Calculated properties

With r2SCAN, we obtain for Ca at the Cu Σ3 (111)[1-10] symmetric tilt GB (fcc) (substituting for Cu in the grain-boundary plane, one solute per 0.66 nm² of GB area) (remark: this method missed its lab check) a segregation energy from a substitutional site in bulk Cu (negative if bound) of 0.05 eV.